compound; symmetry; case; functional; remark; result
Rb5AgSOTe; P4mm; -; GGA-PBEsol; -; volume 39.2 Å³/atom
Pt2S3Te; P3m1; +1.5% biaxial strain in the (0001) plane; HSE06+D3(BJ); -; volume 18.2 Å³/atom
silver zinc indium selenide (AgZnInSe3); Cm; -; LDA; doubtful: it includes the strain energy of another functional's geometry; formation energy -0.44 eV/atom
In2Si2S3O3; P1; +1% uniaxial strain parallel to [001]; PET-MAD-S 1.6 (machine-learned potential); -; volume 17.2 Å³/atom
Cd2Sc2O5; R3m; -; SCAN+rVV10; -; calculated smallest direct gap 1.968 eV
Ta2MoRh intermetallic; P4/mmm; -; r2SCAN+rVV10; -; calculated band gap 0.00 eV
strontium silver lead germanide (SrAg2PbGe); Imm2; -; GGA-PBEsol; -; formation energy -0.27 eV/atom
magnesium zinc sulfide (MgZn4S5); I-4; cell parameters taken from MgZn4Se5; GGA-PBEsol; -; "lowest optical phonon at the zone centre (negative if imaginary) 87.91 cm⁻¹; mean electronic relative permittivity 5.780; long-wavelength refractive index (mean over directions) 2.404; birefringence (extraordinary less ordinary index) -0.001"
InGa; P-6m2; -; r²SCAN; -; "resistivity times mean free path, ρλ (in the basal plane) 7.092 10⁻¹⁶ Ω m²; resistivity times mean free path, ρλ (along c) 6.033 10⁻¹⁶ Ω m²"
Au5ZnAl2 intermetallic; Cmmm; -; HSE; -; density of states within about 0.2 eV of the Fermi level 0.161 states/eV per atom
GaAlB2P4; Pm; (100) in-plane biaxial strain of -2.4%; HSE; -; volume 15.3 Å³/atom
B6C; R-3m; -; r²SCAN; -; lowest optical phonon at the zone centre (negative if imaginary) 435.1 cm⁻¹
beta-cuprous aluminate; -; -; r²SCAN; -; formation energy -2.09 eV/atom
Sn2Zn2SSe3; R3m; -; GW (G₀W₀@r2SCAN); -; calculated smallest direct gap 1.461 eV
potassium rubidium scandium sulfide (K2RbSc3S6); Cm; -; HSE; -; calculated band gap 2.92 eV
hafnium palladium zinc silicide (HfPdZnSi2); I-4m2; -; GGA-PBEsol; -; "density of states within about 0.2 eV of the Fermi level 0.268 states/eV per atom; shear modulus (Hill average) 53.54 GPa; Young's modulus (Hill average) 144.3 GPa; elastic constant C11 213.3 GPa; elastic constant C12 133.0 GPa; elastic constant C13 123.8 GPa"